(101̄1)-oriented manganese metagermanate ilmenite surface, O-terminated, with Ge beneath, from the bulk band edges; DFT-HSE06; electron affinity 4.08 eV